1. AlN (aluminum nitride) (space group P6_3mc, no. 186), ordered alloy with iron at a site fraction x = 1/8 on the aluminum sublattice, wurtzite structure, neutral Al7FeN8 cell of symmetry P3m1, in shear on (10-10) along [-12-10], other stresses relaxed: r²SCAN shear stress based on instantaneous area at a shear strain γ of 1.4% 1.73 GPa, shear stress based on instantaneous area at a shear strain γ of 3.5% 4.26 GPa, shear stress based on instantaneous area at a shear strain γ of 7% 8.27 GPa, shear stress based on instantaneous area at a shear strain γ of 10.5% 11.8 GPa, shear stress based on instantaneous area at a shear strain γ of 14% 14.7 GPa, shear stress based on instantaneous area at a shear strain γ of 17.5% 16.9 GPa
2. Ta (tantalum) (space group Im-3m, no. 229), in shear on (123) along [11-1], other stresses relaxed: RPBE shear stress based on instantaneous area at a shear strain γ of 1.4% 0.74 GPa, shear stress based on instantaneous area at a shear strain γ of 3.5% 1.91 GPa, shear stress based on instantaneous area at a shear strain γ of 7% 3.69 GPa, shear stress based on instantaneous area at a shear strain γ of 8.8% 4.29 GPa, shear stress based on instantaneous area at a shear strain γ of 10.5% 4.47 GPa
3. C (carbon) (space group Fd-3m, no. 227), in shear on (110) along [1-10], other stresses relaxed: r²SCAN shear stress based on instantaneous area at a shear strain γ of 21% 97.9 GPa, shear stress based on instantaneous area at a shear strain γ of 24.5% 110.9 GPa, shear stress based on instantaneous area at a shear strain γ of 28% 121.3 GPa, shear stress based on instantaneous area at a shear strain γ of 31.5% 129.4 GPa, shear stress based on instantaneous area at a shear strain γ of 35% 135.5 GPa, shear stress based on instantaneous area at a shear strain γ of 38.5% 138.9 GPa
4. Ni (space group Fm-3m), in shear on (111) along [11-2], other stresses relaxed: PBEsol shear stress based on instantaneous area at a shear strain γ of 15.8% 6.07 GPa, shear stress based on instantaneous area at a shear strain γ of 17.5% 5.86 GPa
5. InP (indium phosphide) (space group F-43m, no. 216), in shear on (001) along [110], other stresses relaxed: PBEsol shear stress based on instantaneous area at a shear strain γ of 35% 8.23 GPa
6. TaN (tantalum nitride) (space group P-6m2, no. 187), WC-type structure, under a constant hydrostatic tension of 2 GPa, in shear on (0001) along [1-100], other stresses relaxed, stress and strain counted from the hydrostatic state: PBEsol shear stress based on instantaneous area at a shear strain γ of 1.4% 3.49 GPa, shear stress based on instantaneous area at a shear strain γ of 3.5% 8.66 GPa, shear stress based on instantaneous area at a shear strain γ of 7% 16.8 GPa, shear stress based on instantaneous area at a shear strain γ of 10.5% 23.7 GPa, shear stress based on instantaneous area at a shear strain γ of 12.2% 26.1 GPa, shear stress based on instantaneous area at a shear strain γ of 14% 27.6 GPa
7. GaN (gallium nitride) (space group P6_3mc, no. 186), ordered alloy with aluminum at a site fraction x = 1/8 on the gallium sublattice, wurtzite structure, neutral Ga7AlN8 cell of symmetry P3m1, in shear on (10-10) along [-12-10], other stresses relaxed: r²SCAN shear stress based on instantaneous area at a shear strain γ of 21% 19.2 GPa, shear stress based on instantaneous area at a shear strain γ of 24.5% 20.4 GPa, shear stress based on instantaneous area at a shear strain γ of 28% 20.8 GPa, shear stress based on instantaneous area at a shear strain γ of 31.5% 20.0 GPa
8. GaAs (gallium arsenide) (space group F-43m, no. 216), in shear on (110) along [001], other stresses relaxed: r²SCAN shear stress based on instantaneous area at a shear strain γ of 21% 11.6 GPa, shear stress based on instantaneous area at a shear strain γ of 24.5% 13.0 GPa, shear stress based on instantaneous area at a shear strain γ of 28% 14.0 GPa, shear stress based on instantaneous area at a shear strain γ of 31.5% 14.3 GPa, shear stress based on instantaneous area at a shear strain γ of 33.2% 14.0 GPa, shear stress based on instantaneous area at a shear strain γ of 35% 13.4 GPa
9. BaTiO3 (space group P4mm), tetragonal perovskite structure, in shear on (010) along [100], other stresses relaxed: RPBE (remark: in r2SCAN the structure is unstable, or nearly so, even before it's strained) shear stress based on instantaneous area at a shear strain γ of 15.8% 13.6 GPa, shear stress based on instantaneous area at a shear strain γ of 17.5% 14.6 GPa, shear stress based on instantaneous area at a shear strain γ of 21% 15.9 GPa, shear stress based on instantaneous area at a shear strain γ of 24.5% 16.4 GPa, shear stress based on instantaneous area at a shear strain γ of 28% 16.2 GPa, shear stress based on instantaneous area at a shear strain γ of 31.5% 15.8 GPa
10. Si (space group Fd-3m), in shear on (111) along [-1-12], other stresses relaxed: r²SCAN (remark: past the first instability in r2SCAN) shear stress based on instantaneous area at a shear strain γ of 24.5% 13.9 GPa, shear stress based on instantaneous area at a shear strain γ of 26.2% 13.8 GPa, shear stress based on instantaneous area at a shear strain γ of 28% 13.0 GPa
11. SiC (silicon carbide) (space group F-43m, no. 216), in shear on (111) along [1-10], other stresses relaxed: RPBE shear stress based on instantaneous area at a shear strain γ of 21% 25.4 GPa, shear stress based on instantaneous area at a shear strain γ of 24.5% 27.6 GPa, shear stress based on instantaneous area at a shear strain γ of 28% 29.2 GPa, shear stress based on instantaneous area at a shear strain γ of 31.5% 30.1 GPa, shear stress based on instantaneous area at a shear strain γ of 35% 30.6 GPa, shear stress based on instantaneous area at a shear strain γ of 38.5% 30.1 GPa
12. AuAl2 (space group Fm-3m), fluorite-type structure, in shear on (001) along [100], other stresses relaxed: r²SCAN (remark: the structure may change to another form before the highest stress) shear stress based on instantaneous area at a shear strain γ of 14.9% 4.84 GPa, shear stress based on instantaneous area at a shear strain γ of 15.8% 4.83 GPa, shear stress based on instantaneous area at a shear strain γ of 17.5% 5.05 GPa, shear stress based on instantaneous area at a shear strain γ of 21% 5.08 GPa, shear stress based on instantaneous area at a shear strain γ of 23.2% 5.11 GPa, shear stress based on instantaneous area at a shear strain γ of 24.5% 5.15 GPa
13. SrTiO3 (strontium titanate) (space group Pm-3m, no. 221), cubic perovskite structure, in shear on (001) along [110], other stresses relaxed: r²SCAN (remark: in r2SCAN the structure is unstable, or nearly so, even before it's strained) shear stress based on instantaneous area at a shear strain γ of 21% 25.2 GPa, shear stress based on instantaneous area at a shear strain γ of 24.5% 28.6 GPa, shear stress based on instantaneous area at a shear strain γ of 28% 31.2 GPa, shear stress based on instantaneous area at a shear strain γ of 31.5% 32.7 GPa, shear stress based on instantaneous area at a shear strain γ of 35% 32.7 GPa, shear stress based on instantaneous area at a shear strain γ of 38.5% 31.7 GPa
14. RuAl (space group Pm-3m), in shear on (112) along [-1-11], other stresses relaxed: r²SCAN (remark: past the first instability in r2SCAN) shear stress based on instantaneous area at a shear strain γ of 24.5% 18.0 GPa, shear stress based on instantaneous area at a shear strain γ of 25.4% 17.7 GPa, shear stress based on instantaneous area at a shear strain γ of 26.2% 17.2 GPa, shear stress based on instantaneous area at a shear strain γ of 28% 16.0 GPa
15. CdTe (cadmium telluride) (space group F-43m, no. 216), in shear on (111) along [1-10], other stresses relaxed: RPBE shear stress based on instantaneous area at a shear strain γ of 1.4% 0.14 GPa, shear stress based on instantaneous area at a shear strain γ of 3.5% 0.34 GPa, shear stress based on instantaneous area at a shear strain γ of 7% 0.68 GPa, shear stress based on instantaneous area at a shear strain γ of 10.5% 0.99 GPa, shear stress based on instantaneous area at a shear strain γ of 14% 1.28 GPa, shear stress based on instantaneous area at a shear strain γ of 17.5% 1.53 GPa
16. Ge (germanium) (space group Fd-3m, no. 227), ordered alloy with silicon at a site fraction x = 1/2 on the germanium sublattice, neutral GeSi cell of symmetry F-43m, in shear on (111) along [11-2], other stresses relaxed: PBEsol shear stress based on instantaneous area at a shear strain γ of 21% 5.74 GPa, shear stress based on instantaneous area at a shear strain γ of 24.5% 5.80 GPa, shear stress based on instantaneous area at a shear strain γ of 28% 5.91 GPa, shear stress based on instantaneous area at a shear strain γ of 29.8% 5.96 GPa, shear stress based on instantaneous area at a shear strain γ of 31.5% 5.91 GPa, shear stress based on instantaneous area at a shear strain γ of 33.2% 5.68 GPa
17. CoSi2 (cobalt disilicide) (space group Fm-3m, no. 225), fluorite-type structure, in shear on (001) along [100], other stresses relaxed: PBEsol (remark: past the first instability in r2SCAN) shear stress based on instantaneous area at a shear strain γ of 10.5% 7.00 GPa, shear stress based on instantaneous area at a shear strain γ of 12.2% 7.38 GPa, shear stress based on instantaneous area at a shear strain γ of 14% 7.56 GPa, shear stress based on instantaneous area at a shear strain γ of 14.9% 7.61 GPa, shear stress based on instantaneous area at a shear strain γ of 15.8% 7.71 GPa, shear stress based on instantaneous area at a shear strain γ of 17.5% 8.09 GPa
18. Fe (iron) (space group Im-3m, no. 229), in shear on (001) along [100], other stresses relaxed: r²SCAN (remark: functionals differ widely for this metal) shear stress based on instantaneous area at a shear strain γ of 1.4% 1.48 GPa, shear stress based on instantaneous area at a shear strain γ of 3.5% 3.31 GPa, shear stress based on instantaneous area at a shear strain γ of 7% 5.87 GPa, shear stress based on instantaneous area at a shear strain γ of 10.5% 9.19 GPa, shear stress based on instantaneous area at a shear strain γ of 12.2% 10.4 GPa, shear stress based on instantaneous area at a shear strain γ of 13.5% 10.7 GPa
19. TaAl3 (tantalum trialuminide) (space group I4/mmm, no. 139), D022 structure, in shear on (010) along [100], other stresses relaxed: PBEsol shear stress based on instantaneous area at a shear strain γ of 21% 22.7 GPa, shear stress based on instantaneous area at a shear strain γ of 24.5% 23.4 GPa, shear stress based on instantaneous area at a shear strain γ of 28% 22.8 GPa
20. Ir (iridium) (space group Fm-3m, no. 225), under a constant hydrostatic tension of 2 GPa, in shear on (111) along [11-2], other stresses relaxed, stress and strain counted from the hydrostatic state: PBEsol shear stress based on instantaneous area at a shear strain γ of 1.4% 2.93 GPa, shear stress based on instantaneous area at a shear strain γ of 3.5% 7.14 GPa, shear stress based on instantaneous area at a shear strain γ of 7% 13.3 GPa, shear stress based on instantaneous area at a shear strain γ of 10.5% 17.9 GPa
21. Nb (space group Im-3m), in shear on (123) along [-1-11], other stresses relaxed: RPBE shear stress based on instantaneous area at a shear strain γ of 19.2% 5.99 GPa, shear stress based on instantaneous area at a shear strain γ of 21% 6.05 GPa, shear stress based on instantaneous area at a shear strain γ of 22.8% 5.88 GPa, shear stress based on instantaneous area at a shear strain γ of 24.5% 5.41 GPa
22. ZnO (space group P63mc), wurtzite structure, in shear on (0001) along [1-100], other stresses relaxed: PBEsol shear stress based on instantaneous area at a shear strain γ of 21% 6.50 GPa, shear stress based on instantaneous area at a shear strain γ of 24.5% 7.16 GPa, shear stress based on instantaneous area at a shear strain γ of 28% 7.65 GPa, shear stress based on instantaneous area at a shear strain γ of 31.5% 7.96 GPa, shear stress based on instantaneous area at a shear strain γ of 33.3% 7.98 GPa, shear stress based on instantaneous area at a shear strain γ of 35% 7.97 GPa
23. ZrB2 (zirconium diboride) (space group P6/mmm, no. 191), AlB2-type structure, in shear on (10-10) along [-12-10], other stresses relaxed: PBEsol shear stress based on instantaneous area at a shear strain γ of 20.2% 41.2 GPa, shear stress based on instantaneous area at a shear strain γ of 21% 41.1 GPa, shear stress based on instantaneous area at a shear strain γ of 22.8% 39.5 GPa, shear stress based on instantaneous area at a shear strain γ of 24.5% 37.1 GPa
24. MgO (space group Fm-3m), in shear on (001) along [100], other stresses relaxed: PBEsol shear stress based on instantaneous area at a shear strain γ of 1.4% 2.04 GPa, shear stress based on instantaneous area at a shear strain γ of 3.5% 5.10 GPa, shear stress based on instantaneous area at a shear strain γ of 7% 10.1 GPa, shear stress based on instantaneous area at a shear strain γ of 10.5% 15.0 GPa, shear stress based on instantaneous area at a shear strain γ of 14% 19.6 GPa, shear stress based on instantaneous area at a shear strain γ of 17.5% 23.6 GPa